{"formula": "La6SbAs2Te3", "sg": "C2/m", "xc": "SCAN", "remark": "doubtful: it includes the strain energy of another functional's geometry", "mixing enthalpy with respect to P4/mmm La2AsTe and P4/mmm La2SbTe [meV per atom]": -0.667}